Calculated properties

- gas-phase ion-pair formation e⁻ + ZnH(OiPr) → ZnH⁻ + OiPr⁺ (rearranged) + e⁻: B2GP-PLYP-D3(BJ)//ωB97X-D3(BJ) (remark: not checked against measurements) thermochemical threshold energy at 0 K 8.73 eV
- wurtzite AlN with Mg on 16.7% of the cation sites and Ta on 8.33% of the cation sites, (0001) film at -3% biaxial strain, one quasi-random Al36Mg8Ta4N48 cell, single domain: DFT (LDA) (remark: not checked against measurements) elastic constant C11 372 GPa, elastic constant C12 172 GPa, elastic constant C13 123 GPa, elastic constant C33 358 GPa, elastic constant C44 82 GPa
- 4H-SiC, B–vacancy defect pair (B_Si–V_C), at the hexagonal C site and the quasi-cubic Si site, total magnetic moment 0 μB (charge +1) and 1 μB (charge 0), metastable state of charge +1: HISS (remark: such values missed their lab check) vertical emission energy if radiative (electron capture at charge +1) 0.74 eV, vertical photoionization energy (electron release from charge 0) 1.81 eV, vertical emission energy if radiative (hole capture at charge 0) 1.87 eV, vertical photoionization energy (hole release from charge +1) 2.94 eV
- amorphous InGaZnO_x (In/Ga/Zn molar ratio 4/2/3), In atom (bonded to 5 O; 3.96 Å from the defect) at an O vacancy (charge +2; the missing O was bonded to 1 In, 1 Ga and 1 Zn; nearest metals Zn at 2.1 Å, Ga at 2.4 Å, In at 2.5 Å, In at 3.0 Å and Zn at 3.0 Å): LAK on r²SCAN geometries (remark: such values missed their lab check, which had only other elements; a learned potential made the glass) quadrupole coupling C_Q of ¹¹⁵In -224 MHz
- O⁻ + Rh channel in DEA to gaseous RhO: CCSD(T)//ωB97X-D3(BJ) (remark: not checked against measurements; some of this molecule's thresholds have a large triples correction; a ground state's spin is unsure; an atom's spin-orbit lowering may be too small) thermochemical threshold energy at 0 K 2.72 eV
- SiClI2 adsorbate on TaSi2(10-12), Si-terminated: r²SCAN+rVV10//rev-vdW-DF2 (remark: the same calculation in rev-vdW-DF2 missed its lab check) formation energy (against HCl(g), SiH4(g), HI(g) and H2(g)) -3.51 eV
- a-InGaZnO4 at a low density of 5.24 g/cm³, O atom (neighbours Zn at 1.97 Å (which has 4 O), Zn at 1.98 Å (4 O), In at 2.16 Å (6 O), In at 2.18 Å (5 O); 3.59 Å from the defect) at an O vacancy (charge +1; the missing O was bonded to 2 In and 1 Zn; nearest metals In at 2.0 Å, In at 2.0 Å, Zn at 2.2 Å, Zn at 3.1 Å and Ga at 3.1 Å): HSE06 on r²SCAN geometries (remark: not checked against measurements; a learned potential made the glass; this form is never the stable one in HSE06) isotropic ¹⁷O hyperfine coupling -55.1 MHz, principal ¹⁷O hyperfine value (smallest in size) -47.1 MHz, principal ¹⁷O hyperfine value (middle in size) -47.3 MHz, principal ¹⁷O hyperfine value (largest in size) -71.0 MHz
- gas-phase dissociation ZnMe(GeH3) → ZnMe + GeH3: B2GP-PLYP-D3(BJ)//ωB97X-D3(BJ) (remark: not checked against measurements) bond dissociation energy at 0 K 2.91 eV
- a-SiO2 (1.4 free OH nm⁻²), etch step (*O)3Si(OH) + HF(g) + HF(g) → (*O)2SiF(OH) + *OH + HF(g) (HF breaking the Si-O back bond, with a second HF as the proton's relay), Si center with Si-O distances of 1.62, 1.64, 1.64 and 1.66 Å before reaction, 1.66 Å bond cleaved, 1.45 nm² simulation cell: r²SCAN+rVV10 (remark: one patch of a glass that a learned potential made; one site of one small amorphous model; other bonds change too; the surface is metastable, as it has a lower form) lower bound on the transition state's imaginary frequency 627 cm-1
- oxygen interstitial in the subsurface region of NbSi2(10-12) (Si-terminated), O adlayer at 4.9 at./nm² (5 at./cell), most weakly held atom buried at its energetically preferred site no more than 2.15 Å down, rest of the layer still on the surface: r²SCAN+rVV10 on rescaled rev-vdW-DF2 geometries (remark: the same calculation in rev-vdW-DF2 missed its lab check on pure metals) energy relative to O on the surface 1.65 eV
- amorphous In-Ga-Zn oxide (In:Ga:Zn = 2:1:3), In atom (neighbours O at 1.99, 2.02, 2.12, 2.18 and 2.56 Å; nearest metal Zn at 3.20 Å; 2.36 Å from the defect) at an O vacancy (charge +2; the missing O was bonded to 1 In, 1 Ga and 2 Zn; nearest metals Zn at 2.1 Å, Zn at 2.1 Å, In at 2.4 Å, Ga at 2.6 Å and In at 3.0 Å): DFT (r2SCAN) (remark: not checked against measurements; a learned potential made the glass; without the cell's charged background, about 0.2 eV higher per unit of positive charge; with the core hole its sign may differ) initial-state In 1s binding-energy shift (relative to its element's mean in the defect-free film) -0.03 eV, initial-state In 1s binding-energy shift (relative to the same atom without the defect) 0.65 eV
- cleavage of iodine from surface-bound CH3I, with CH3 and I both staying adsorbed, on tetragonal WSi2(112) terminated by silicon: optB88-vdW//rev-vdW-DF2 (remark: not checked against measurements) reaction energy (each species adsorbed separately) -2.21 eV
- gaseous Sn(OMe)4⁻, doublet, anion of: tetramethoxotin: ωB97X-D3(BJ) shortest Sn-O distance (center to ligand) 2.012 Å, longest Sn-O distance (center to ligand) 2.088 Å, smallest O-Sn-O angle 92 degrees, largest O-Sn-O angle 172 degrees
- aqueous conversion of [Ga(C3H7NO2)(OH)(H2O)4]²⁺ (octahedral, singlet, ligand bound by 1 carboxyl O, protonated at amine N) to [Ga(C3H6NO2)(H2O)4]²⁺ (octahedral, singlet, ligand bound by 1 amine N and 1 carboxyl O), balanced by liquid water; ligand, in any protonation state: β-alaninate: r²SCAN-D4/SMD//B3LYP-D4 with no outer waters (remark: not checked against measurements) standard Gibbs energy change at 25 °C 13.4 kJ/mol
- gas-phase dissociation ZrCl3(NHMe)⁻ → ZrCl2(NHMe) + Cl⁻: ωB97M-V//ωB97X-D3(BJ) (remark: not checked against measurements) dissociation energy at 0 K 2.47 eV
- Si(100)-(2×1), with one OH and one H on each dimer, and every OH on the same side of the row, band of the rock of CH3 bonded to N (mixed with the rock of CH3 bonded to C; the higher in wavenumber of 2 such; 3 modes per cell) at the reacting site after the step O-H* + Hf(NEtMe)4 → O-Hf(NEtMe)3* + HNEtMe, 1.2 nm² cell: DFT (PBEsol) (remark: not checked against measurements; the product may have lower forms; rough, from few k-points) infrared intensity (per cell, summed over both in-plane directions) 140 km/mol